Computed values

With HSE06, we obtain for SrSbVO₅ (space group No. 2) ((100) plane strained biaxially by -2%) a calculated bandgap of 3.37 eV.
With G0W0+BSE, we obtain for CaWO₄ (space group No. 88) (+1.5% strain applied along the [001] axis) a binding energy of the lowest Q = 0 exciton of 1.425 eV, a first bright exciton energy EX of 4.995 eV and a n at 589 nm including e–h interaction of 2.021. Measurements on unstrained CaWO4 (I41/a) find a refractive index of 1.92 (at 430 nm).